{"formula": "gallium vanadate (GaVO₄)", "sg": "P-42₁m, No. 113", "xc": "PBEsol", "remark": "without LO-TO splitting", "highest-frequency Γ mode without LO–TO splitting [1/cm]": 846}
{"formula": "Y₂InGaO₆", "sg": "R3, No. 146", "xc": "PBEsol", "lowest zone-centre optic mode frequency (negative when imaginary) [1/cm]": 143.3}
{"formula": "CrTeO₆", "sg": "P4mm, No. 99", "case": "external pressure of 10 GPa", "xc": "PBEsol", "V/N [A^3/atom]": 12.2}
{"formula": "Hf₂Ta₃N₅", "sg": "R-3m, No. 166", "xc": "PBEsol", "theoretical density [g/cc]": 14.91, "nearest-neighbor distance averaged over all atoms [Å]": 2.202, "lattice parameter a [Å]": 3.128, "unit-cell parameter c [Å]": 38.24, "average of the 6 shortest interatomic distances from the Ta site [Å]": 2.194}
{"formula": "GeSiCSn", "sg": "Cm, No. 8", "case": "(001) in-plane biaxial strain of -0.75%", "xc": "PBEsol", "density of states within about 0.2 eV of the Fermi energy [states/eV per atom]": 0.318}
{"formula": "Co₃Ni₃PdZn", "sg": "P4mm, No. 99", "case": "(110) in-plane biaxial strain of -1.5%", "xc": "PBEsol", "net spin moment [μB per atom]": 0.87}
{"formula": "CaIrO3-type gallium oxide", "sg": "Cmcm, No. 63", "xc": "r²SCAN+D4", "ΔH_f [eV per atom]": -1.87, "lab value": "Ga2O3 (β, monoclinic, C2/m): formation enthalpy -1089.1 kJ/mol, or -2.2576 eV/atom"}
{"formula": "Si5C4Ge", "sg": "Imm2", "xc": "r2SCAN", "lattice parameter a [Å]": 3.156, "cell length b [Å]": 16.43, "unit-cell parameter c [Å]": 4.596, "theoretical density [g/cc]": 3.638, "nearest-neighbor distance averaged over all atoms [Å]": 1.943}
{"formula": "silica (SiO₂)", "sg": "Cc, No. 9", "case": "+1% uniaxial strain parallel to [010]", "xc": "non-SCC DFTB (tight binding)", "energy difference ΔE with respect to the unstrained lattice [meV atom⁻¹]": 0.161, "uniaxial stress (tension positive) [GPa]": 0.381}
{"formula": "tungsten ditelluride (WTe₂)", "case": "2D sheet, isotropic in-plane strain of +3%", "xc": "PBEsol", "nearest-neighbor distance averaged over all atoms [Å]": 2.726, "vertical distance between the top and bottom atoms [Å]": 3.539, "minimum first-shell distance around Te [Å]": 2.726, "d_max from Te to its first coordination shell [Å]": 2.726}
{"formula": "MnFePtNi", "sg": "Pmmm, No. 47", "xc": "LDA", "V/N [A^3/atom]": 11.8}
{"formula": "NaInO2", "sg": "P4mm", "xc": "PBEsol", "V/N [A^3/atom]": 14.3}